Relaxed structures from a DFT study of an As vacancy near the interface of Al2O3 on cation-terminated In0.5Ga0.5As(001)

They can include metastable forms and reference structures, such as a clean host or a free molecule. Learned potentials proposed many of the starting structures, and made any amorphous part.

A periodic cell (Al58As47Ga28H2In28O98, charge -3), relaxed in HSE06:
261
Lattice="11.849 0 0 0 11.7451 0 0.4268 0.5867 31.418" pbc="T T T"
In 6.499 5.642 0.035
In 0.503 0.108 0.09
Ga 9.078 3.137 0.072
O 7.847 10.574 0.127
Ga 2.671 3.32 0.26
In 11.411 6.604 0.277
In 6.132 0.056 0.47
Ga 2.916 9.17 0.839
Ga 8.954 9.265 0.845
As 4.382 4.749 1.529
As 7.636 1.822 1.648
As 10.239 4.71 1.652
As 1.67 1.688 1.842
As 1.528 7.489 1.818
As 7.507 7.472 1.757
As 10.538 10.777 1.869
As 4.416 10.632 2.011
In 11.874 3.231 3.144
In 5.918 3.274 3.099
Ga 9.011 0.374 3.223
Ga 3.079 6.098 3.196
Ga 8.87 6.083 3.256
In 5.984 8.973 3.313
In 0.064 9.126 3.331
Ga 2.994 0.352 3.413
As 1.654 4.665 4.632
As 7.613 10.566 4.623
As 4.447 1.812 4.723
As 10.287 1.848 4.716
As 7.496 4.649 4.7
As 4.31 7.601 4.733
As 10.278 7.586 4.676
As 1.656 10.563 4.801
Ga 8.931 9.096 6.148
In 6.013 0.261 6.165
In 11.862 0.328 6.195
Ga 3.007 3.242 6.167
Ga 8.897 3.242 6.207
In 5.94 6.146 6.201
In 11.909 6.145 6.154
Ga 2.995 9.088 6.254
As 1.63 1.797 7.624
As 10.288 4.705 7.63
As 7.536 7.661 7.61
As 4.387 10.572 7.64
As 10.272 10.567 7.619
As 7.551 1.759 7.654
As 4.341 4.688 7.651
As 1.604 7.621 7.664
Ga 2.99 0.309 9.099
Ga 8.928 0.294 9.131
In 5.946 3.232 9.148
In 11.876 3.241 9.149
Ga 2.965 6.137 9.14
Ga 8.901 6.186 9.097
In 11.852 9.116 9.141
In 5.943 9.092 9.152
As 1.577 10.645 10.547
As 4.354 1.746 10.577
As 10.285 1.761 10.591
As 1.606 4.704 10.617
As 7.52 4.753 10.566
As 4.334 7.601 10.572
As 10.271 7.612 10.569
As 7.541 10.58 10.571
Ga 8.934 3.307 12.038
Ga 2.902 9.094 11.962
Ga 8.887 9.079 12.037
In 5.984 0.325 12.088
Ga 2.967 3.177 12.086
In 5.896 6.153 12.14
In 11.835 6.159 12.135
In 11.895 0.365 12.162
As 4.313 10.526 13.372
As 7.577 1.853 13.496
As 7.537 7.637 13.534
As 1.575 7.713 13.502
As 10.235 10.557 13.474
As 1.547 1.905 13.649
As 10.329 4.613 13.591
As 4.264 4.673 13.557
Ga 2.958 11.992 14.812
Ga 8.97 0.36 14.947
In 5.904 9.168 14.934
In 5.909 3.24 15.014
Ga 8.99 6.153 14.995
In 11.685 9.011 15.026
Ga 2.642 5.995 15.051
In 0.301 3.706 15.506
As 4.472 1.472 16.328
As 4.443 7.472 16.261
As 1.58 10.541 16.277
As 7.412 10.785 16.301
As 10.437 1.66 16.444
As 7.653 4.544 16.489
As 10.363 7.416 16.632
Ga 8.743 9.066 17.392
Ga 2.909 8.872 17.514
Ga 3.117 2.915 17.716
In 6.389 6.453 17.701
In 2.107 5.416 17.77
In 0.425 0.437 17.969
Ga 8.902 2.773 17.977
O 1.626 7.535 18.145
In 6.103 0.372 18.264
O 7.381 8.129 18.363
O 1.705 1.972 18.654
O 7.855 1.468 18.944
O 4.515 3.201 19.025
O 3.218 9.826 18.992
H 9.568 3.685 19.052
O 8.809 10.088 19.083
O 3.554 5.909 19.506
O 4.42 0.635 19.638
Al 0.931 8.118 19.614
O 0.939 4.569 19.707
Al 7.308 9.256 19.72
Al 4.784 4.721 19.804
O 6.198 5.784 19.773
O 11.384 9.143 19.802
O 5.914 10.292 19.765
O 11.702 11.615 19.928
Al 1.268 2.892 20.074
Al 10.223 10.554 20.065
Al 4.175 10.693 20.103
Al 4.464 2.155 20.6
Al 8.083 1.433 20.739
O 11.883 6.979 20.682
O 11.575 2.436 20.831
O 2.279 8.205 20.834
O 6.352 2.146 20.966
Al 3.225 6.766 20.959
O 9.653 0.481 21.09
O 2.715 2.87 21.122
Al 0.578 5.433 21.152
O 7.288 8.172 21.188
Al 6.309 6.671 21.318
O 4.879 3.998 21.427
Al 10.977 8.355 21.434
Al 11.516 0.735 21.525
O 8.644 3.06 21.517
O 9.611 9.603 21.486
O 3.259 10.56 21.761
Al 10.383 3.225 21.916
Al 6.806 3.648 21.927
O 2.248 5.613 21.952
O 4.66 6.92 21.956
O 7.451 11.91 21.964
O 11.043 4.873 22.149
O 4.389 1.126 22.22
Al 2.196 9.201 22.313
O 1.308 0.88 22.376
Al 3.176 4.047 22.424
O 7.04 5.416 22.351
O 9.889 7.384 22.505
Al 8.495 8.565 22.52
O 0.386 9.069 22.513
Al 6.077 1.066 22.613
Al 9.079 11.452 22.771
Al 2.93 12.033 22.815
O 10.948 11.451 23.014
O 11.083 2.394 23.31
O 6.614 2.681 23.388
Al 10.375 5.97 23.408
O 2.907 8.076 23.545
O 1.688 3.728 23.6
O 4.221 4.759 23.698
Al 3.85 6.552 23.748
O 8.593 9.956 23.702
Al 1.085 2.045 23.751
Al 11.904 10.252 23.804
O 7.615 7.684 23.864
O 8.947 1.124 23.96
Al 7.415 5.962 24.01
O 1.875 10.343 24.028
O 9.057 5.163 24.237
O 2.852 1.263 24.352
O 11.799 6.335 24.412
O 6.265 12.192 24.401
Al 7.446 1.741 24.583
Al 1.24 5.085 24.697
O 5.263 6.808 24.76
Al 10.385 1.695 24.903
Al 2.451 8.959 25.007
Al 8.211 8.941 25.111
O 12.157 1.446 25.228
Al 5.102 4.731 25.236
O 6.874 4.828 25.244
O 2.665 5.94 25.232
O 11.089 9.572 25.218
O 6.395 9.557 25.425
O 9.514 7.592 25.566
Al 8.598 4.144 25.721
Al 11.441 7.767 25.663
O 10.289 3.362 25.825
Al 3.749 1.498 25.86
Al 5.429 8.164 25.883
Al 6.145 11.245 25.881
O 7.897 2.521 26.041
O 4.663 3.081 25.963
O 1.295 8.311 26.149
O 3.759 8.781 26.16
O 9.812 0.518 26.314
O 1.078 4.316 26.3
O 4.648 11.863 26.556
O 8.642 9.722 26.692
Al 10.342 10.516 26.673
Al 0.803 1.06 26.828
O 4.562 5.396 26.908
Al 2.655 5.131 26.989
O 11.184 6.59 27.042
O 2.452 1.513 27.114
Al 11.482 3.671 27.098
Al 9.421 6.676 27.056
O 6.607 7.494 27.085
O 12.156 11.189 27.056
O 7.01 12.069 27.242
O 8.754 5.076 27.253
Al 8.513 1.318 27.385
Al 2.638 8.124 27.536
Al 4.878 3.701 27.719
O 11.616 2.075 27.88
O 1.961 6.484 27.956
Al 7.672 8.865 28.024
Al 5.623 6.363 28.12
O 3.129 3.843 28.197
O 10.87 9.473 28.202
Al 12.156 6.23 28.436
O 4.2 7.608 28.364
Al 5.455 12.17 28.353
O 4.944 2.144 28.481
O 8.748 2.714 28.521
O 6.279 4.655 28.468
O 8.899 7.488 28.467
O 6.111 9.721 28.457
Al 0.419 10.419 28.599
Al 3.114 1.991 28.75
Al 8.013 4.264 28.714
O 11.798 4.517 28.682
O 2.014 9.548 28.652
O 9.277 12.118 28.877
O 3.754 11.933 29.137
Al 10.672 1.374 29.246
Al 10.027 8.501 29.448
Al 5.22 8.583 29.414
O 8.493 9.549 29.487
O 11.487 7.212 29.67
Al 3.067 10.498 29.738
O 11.824 11.757 29.723
O 6.175 7.12 29.755
Al 8.087 11.193 29.78
O 6.532 12.061 29.841
O 1.746 2.143 29.908
Al 0.665 3.546 30.02
O 8.316 4.779 30.434
O 10.912 2.686 30.547
O 4.2 9.392 30.566
H 4.129 3.244 30.7
O 1.507 4.656 31.068
O 10.438 8.79 31.181
O 2.168 10.79 31.216

A periodic cell (Al58As47Ga28H2In28O98, charge -2, net moment 1 μB), relaxed in HSE06:
261
Lattice="11.849 0 0 0 11.7451 0 0.4268 0.5867 31.418" pbc="T T T"
In 6.547 5.521 0.027
In 0.45 0.12 0.051
Ga 9.116 3.136 0.075
O 7.862 10.591 0.119
Ga 2.647 3.384 0.332
In 11.376 6.589 0.304
In 6.135 0.05 0.468
Ga 2.875 9.157 0.832
Ga 8.924 9.255 0.887
As 4.254 4.863 1.594
As 7.603 1.848 1.653
As 10.2 4.71 1.694
As 1.618 1.676 1.833
As 7.432 7.519 1.778
As 1.468 7.504 1.853
As 10.504 10.794 1.883
As 4.387 10.625 1.999
In 5.833 3.325 3.039
Ga 8.947 0.368 3.227
In 11.831 3.211 3.155
Ga 8.789 6.112 3.25
Ga 2.944 6.067 3.273
In 5.944 8.981 3.341
In 11.854 9.136 3.344
Ga 2.95 0.338 3.395
As 4.408 1.805 4.711
As 10.245 1.823 4.735
As 1.555 4.619 4.728
As 7.446 4.627 4.699
As 10.23 7.574 4.703
As 7.566 10.563 4.675
As 4.254 7.587 4.754
As 1.631 10.54 4.819
In 5.952 0.252 6.166
In 11.822 0.294 6.187
Ga 2.96 3.18 6.186
Ga 8.844 3.215 6.201
In 5.885 6.115 6.185
In 11.817 6.112 6.192
Ga 8.877 9.064 6.165
Ga 2.957 9.046 6.266
As 7.487 7.602 7.642
As 10.248 10.522 7.638
As 1.601 1.713 7.674
As 7.518 1.715 7.672
As 4.305 4.638 7.662
As 10.218 4.657 7.684
As 1.574 7.554 7.685
As 4.362 10.517 7.665
Ga 2.967 0.204 9.125
Ga 8.893 0.234 9.122
In 5.904 3.174 9.129
In 11.845 3.187 9.146
Ga 2.928 6.06 9.149
Ga 8.832 6.128 9.129
In 11.818 9.04 9.122
In 5.894 9.02 9.173
As 4.341 1.667 10.583
As 10.265 1.685 10.6
As 7.446 4.676 10.61
As 4.308 7.491 10.623
As 10.236 7.557 10.582
As 1.6 10.46 10.584
As 7.516 10.508 10.589
As 1.584 4.625 10.655
Ga 8.874 3.21 12.003
Ga 8.858 9.01 12.038
In 5.961 0.247 12.08
Ga 2.985 3.093 12.075
In 11.818 6.122 12.116
Ga 2.883 8.902 12.07
In 11.896 11.956 12.062
In 5.84 6.048 12.212
As 4.32 10.408 13.384
As 7.555 1.779 13.514
As 10.23 4.593 13.52
As 10.275 10.462 13.456
As 1.599 1.687 13.557
As 7.538 7.537 13.554
As 4.215 4.526 13.666
As 1.532 7.514 13.676
Ga 9.075 0.346 14.839
Ga 2.951 11.81 14.831
In 5.894 9.04 14.935
Ga 8.985 6.111 15.043
In 5.95 3.19 15.068
In 0.204 3.427 15.06
In 11.654 8.923 15.064
In 2.258 5.423 15.408
As 7.646 10.594 16.136
As 4.661 1.207 16.29
As 4.389 7.402 16.295
As 1.523 10.505 16.34
As 10.451 1.709 16.43
As 7.619 4.569 16.553
As 10.406 7.299 16.708
Ga 2.96 8.907 17.538
Ga 8.844 8.991 17.479
In 6.371 6.543 17.732
In 0.376 0.473 17.98
Ga 8.938 2.901 17.961
In 6.529 11.943 18.032
Ga 3.5 1.908 18.177
Ga 2.069 5.739 18.154
O 1.633 7.632 18.252
O 7.373 8.218 18.422
O 1.692 2.071 18.577
O 7.957 1.519 18.907
O 4.451 3.274 19.024
H 9.693 3.749 19.026
O 3.305 9.905 18.977
O 8.812 10.19 19.087
O 3.484 5.969 19.519
O 4.083 0.835 19.65
O 1.016 4.725 19.622
Al 0.924 8.261 19.684
O 5.957 10.559 19.696
Al 4.745 4.782 19.799
O 6.139 5.865 19.775
O 11.361 9.256 19.831
Al 7.301 9.384 19.75
O 11.711 11.727 19.945
Al 1.296 3.013 20.013
Al 10.219 10.678 20.108
Al 4.161 10.852 20.087
Al 8.098 1.487 20.723
Al 4.479 2.283 20.709
O 11.875 7.076 20.683
O 11.604 2.568 20.751
O 6.362 2.195 20.92
O 2.293 8.308 20.855
Al 3.21 6.856 21.004
O 9.673 0.565 21.092
O 2.696 2.982 21.12
Al 0.569 5.524 21.132
O 7.231 8.288 21.195
Al 6.296 6.744 21.329
O 4.877 4.046 21.419
O 8.652 3.126 21.469
Al 10.953 8.446 21.457
O 9.576 9.695 21.501
Al 11.525 0.875 21.578
O 3.295 10.629 21.753
Al 10.393 3.301 21.868
Al 6.839 3.694 21.912
O 2.217 5.683 21.939
O 7.464 11.934 21.914
O 4.655 6.97 21.96
O 11.044 4.944 22.112
O 4.427 1.167 22.205
O 1.345 0.946 22.35
O 7.044 5.467 22.32
Al 2.209 9.287 22.349
Al 3.132 4.136 22.457
O 9.87 7.449 22.483
Al 8.468 8.629 22.535
O 0.388 9.134 22.511
Al 6.114 1.082 22.615
Al 9.085 11.479 22.772
Al 2.952 12.087 22.812
O 10.954 11.492 23.016
O 11.113 2.354 23.185
O 6.639 2.704 23.355
Al 10.378 6.042 23.398
O 1.671 3.791 23.602
O 2.912 8.129 23.551
Al 1.136 2.085 23.75
O 4.218 4.816 23.698
O 8.578 10 23.722
Al 3.842 6.608 23.827
O 7.61 7.715 23.844
Al 11.905 10.3 23.821
O 8.942 1.182 23.913
Al 7.428 5.994 23.994
O 1.892 10.399 24.007
O 9.068 5.182 24.172
O 2.877 1.334 24.324
O 6.287 0.463 24.367
O 11.807 6.381 24.392
Al 7.447 1.774 24.586
Al 1.236 5.139 24.727
Al 10.407 1.688 24.85
O 5.273 6.846 24.795
Al 2.459 9.019 25.02
Al 8.203 8.955 25.129
O 12.175 1.448 25.181
Al 5.127 4.754 25.239
O 6.899 4.838 25.201
O 2.672 5.988 25.244
O 11.09 9.589 25.209
O 6.394 9.564 25.422
O 9.522 7.592 25.539
O 10.336 3.37 25.722
Al 8.643 4.153 25.662
Al 11.454 7.801 25.67
Al 3.762 1.527 25.859
O 4.7 3.092 25.934
Al 6.136 11.252 25.851
O 7.921 2.545 26.035
Al 5.425 8.191 25.953
O 1.303 8.344 26.135
O 9.821 0.505 26.236
O 3.76 8.842 26.159
O 1.093 4.342 26.3
O 4.639 11.867 26.508
O 8.652 9.72 26.699
Al 10.345 10.52 26.69
Al 0.804 1.073 26.809
O 4.6 5.395 26.911
Al 2.679 5.149 27.021
O 11.211 6.619 27.034
Al 9.446 6.685 27.046
O 12.154 11.201 27.038
O 2.455 1.533 27.088
Al 11.476 3.691 27.075
O 6.664 7.486 27.069
O 8.842 5.052 27.192
O 7.003 12.084 27.19
Al 8.541 1.264 27.328
Al 2.644 8.151 27.541
Al 4.925 3.695 27.708
O 11.614 2.09 27.825
O 1.969 6.507 27.96
Al 7.686 8.849 28.04
Al 5.698 6.342 28.118
O 3.17 3.848 28.183
O 10.876 9.479 28.207
O 4.237 7.62 28.293
Al 5.464 12.156 28.347
O 8.96 2.653 28.438
O 6.387 4.605 28.391
O 6.113 9.705 28.445
O 4.956 2.13 28.451
Al 12.162 6.242 28.45
O 8.924 7.482 28.457
Al 8.14 4.196 28.645
O 2.006 9.568 28.636
Al 0.408 10.457 28.605
Al 3.124 1.997 28.74
O 11.808 4.522 28.664
O 9.27 12.053 28.8
O 3.765 11.925 29.111
Al 10.576 1.461 29.177
Al 5.224 8.559 29.415
Al 10.035 8.497 29.467
O 8.489 9.526 29.501
O 6.174 7.089 29.738
O 11.493 7.223 29.683
Al 3.067 10.501 29.731
O 11.777 11.81 29.686
Al 8.1 11.176 29.78
O 6.552 12.061 29.819
O 1.754 2.151 29.875
Al 0.67 3.546 30.016
O 8.524 4.69 30.289
O 10.932 2.676 30.545
O 4.177 9.369 30.552
H 4.095 3.29 30.76
O 1.477 4.669 31.072
O 10.411 8.78 31.209
O 2.148 10.8 31.194
